Computed values

With r2SCAN, we obtain for Ge6Os7Sc4 (space group Im-3m) a bulk modulus B0 of 200 GPa.
With r2SCAN+rVV10, we obtain for C4H5IN4O2 (space group P-1) a bulk modulus B0 of 15 GPa.
Calculations on C13H12MnN8 (space group P-1) with r2SCAN+rVV10 yield a bulk modulus B0 of 12 GPa.
With r2SCAN, we obtain for Ag7Mn (space group Fm-3m) a bulk modulus B0 of 101 GPa.
With r2SCAN, we obtain for B4MnW3 (space group Pmm2) a bulk modulus B0 of 318 GPa.
With r2SCAN, we obtain for Gd5In3O (space group I4/mcm) a bulk modulus B0 of 59 GPa.
With r2SCAN+U, we obtain for MgNi3O14P4 (space group P21/c) a bulk modulus B0 of 118 GPa.
Calculations on Ag5CuF8 (space group I-4) with r2SCAN yield a bulk modulus B0 of 66 GPa.
With r2SCAN, we obtain for ZnHfN2 (space group P3m1) a bulk modulus B0 of 200 GPa.
Calculations on rock-salt GdSb with r2SCAN+rVV10 yield a bulk modulus B0 of 63 GPa.
Calculations on InSnTe2 (space group R-3m) with r2SCAN+rVV10 yield a bulk modulus B0 of 48 GPa.
With r2SCAN+U, we obtain for NbO4V (space group C2/m) a bulk modulus B0 of 178 GPa.
Calculations on Al2Si3Sr2 (space group C2/m) with r2SCAN yield a bulk modulus B0 of 54 GPa.
Calculations on Ba8O22V7 (space group C2/m) with r2SCAN+U yield a bulk modulus B0 of 96 GPa.
With r2SCAN, we obtain for Ga9ScZr2 (space group P4/mmm) a bulk modulus B0 of 97 GPa.
Calculations on MgO4RhSc (space group Imma) with r2SCAN yield a bulk modulus B0 of 167 GPa.
Calculations on ZnIn2Se4 (space group P-42m) with r2SCAN+rVV10 yield a bulk modulus B0 of 43 GPa.
With r2SCAN, we obtain for Ca6GeO8 (space group Fm-3m) a bulk modulus B0 of 116 GPa.
With r2SCAN, we obtain for Ca5S6Sn (space group C2/m) a bulk modulus B0 of 61 GPa.
With r2SCAN, we obtain for TaW (space group Cmmm) a bulk modulus B0 of 256 GPa.
With r2SCAN, we obtain for In2NNi6 (space group Fm-3m) a bulk modulus B0 of 176 GPa.
With r2SCAN, we obtain for AlMnRuV (space group F-43m) a bulk modulus B0 of 161 GPa.
Calculations on CuNbNiRh (space group I-4m2) with r2SCAN yield a bulk modulus B0 of 225 GPa.
Calculations on Sn4Sb2TeSe (space group Fmm2) with r2SCAN+rVV10 yield a bulk modulus B0 of 48 GPa.
With r2SCAN, we obtain for InSrZn3 (space group I4mm) a bulk modulus B0 of 53 GPa.
Calculations on Tl (space group P63/mmc) with r2SCAN yield a bulk modulus B0 of 32 GPa. As measured, it has a bulk modulus of 36.6 GPa (isothermal).
With r2SCAN+rVV10, we obtain for ClH2O2Tm (space group P21/m) a bulk modulus B0 of 65 GPa.
With r2SCAN, we obtain for AgIn2Sr2 (space group C2/m) a bulk modulus B0 of 36 GPa.
Calculations on SSiTh (space group I4/mmm) with r2SCAN yield a bulk modulus B0 of 108 GPa.
Calculations on Al4Ge2LaPt (space group R-3m) with r2SCAN yield a bulk modulus B0 of 92 GPa.
Calculations on YTaO4 (space group P21/c) with r2SCAN yield a bulk modulus B0 of 193 GPa.
With r2SCAN, we obtain for SrAg3Zn2 (space group Cmcm) a bulk modulus B0 of 60 GPa.